Simulation summary

| Crystal | System | Functional | Ti–F Wiberg index for the newly created bond |
|---|---|---|---|
| the intermediate in the aqueous cleavage of the Ti-N bond of Ti(OH)3-NHTi(OH)3 (a cluster model of the oxidised surface of a nitride of Ti) by F⁻ | 3 further explicit waters, etchant at 1 mol/L, a path on which the metal first binds the new group; at this point: with the bond whole and a new group other than water on the metal | ωB97M-V/SMD//B3LYP-D4 | 0.60 |